Computed values

ordered Ga0.2Al0.8P in R3m | HSE06 | theoretical band-gap energy: 2.58 eV
NaLiBrCl in R3m | HSE06 | theoretical band-gap energy: 5.83 eV